Calculated properties

[HSE06] diamond cubic Si (Fd-3m), Sn on Si's site next to interstitial Si, charge +1, spin 1/2, about Cs symmetry, nucleus: Si with 4 Si at 2.35 to 2.44 Å and 1 Sn at 2.68 Å, 2.43 Å from the atom with the most spin, mean of 2 alike (remark: this charge is never the stable one): Voronoi spin population of the atom = 0.041 electrons, s-orbital spin population in the atom's PAW sphere = 0.004 electrons, atomic p spin population ρp (PAW sphere) = 0.010 electrons, d-projected spin magnetization within the atom's PAW sphere = 0.002 electrons
[r²SCAN on HSE06 geometries] 4H-SiC (No. 186), substitutional nitrogen on the carbon site neighboring a hydrogen interstitial, 4H polytype, charge +1, spin 1/2, on the quasi-cubic site of C, about Cs symmetry, nucleus: C with 4 Si at 1.87 to 1.90 Å, 2.32 Å from the atom with the most spin, mean of 2 alike (remark: this charge is never the stable one): Voronoi spin population of the atom = 0.044 electrons